Calculated properties

[DFT (r2SCAN)] tetragonal FrPb2F5 (space group I4/mmm, tetragonal) (remark: doubtful: two programs disagree under PBEsol): static dielectric constant = 22.6
[BEEF-vdW] TaIrPtZn (space group I-4m2): volume = 15.5 Å³ per atom
[GW (G₀W₀@r2SCAN)] tetragonal ScAl5N6 (space group P-4m2, tetragonal), ε_biax = +1.6% in the (110) plane, all other strains zero: calculated smallest direct gap = 4.204 eV
[DFT (r2SCAN)] BaAgIBr2 (space group C2/m): mean electronic relative permittivity = 3.654, long-wavelength refractive index (mean over directions) = 1.911